An O atom (bonded to 1 In, 1 Ga and 1 Zn; 3.46 Å from the defect) at interstitial H (charge -1; as H on metal; nearest metals Ga at 1.5 Å, Ga at 3.2 Å and In at 4.0 Å) in low-density non-crystalline InGaZnO4 (mass density 4.75 g/cm³) was studied in HSE06 on r²SCAN geometries (remark: such values missed their lab check; a learned potential made the glass; usually not the lowest form at this charge), where its quadrupole coupling C_Q of ¹⁷O equals 3.22 MHz.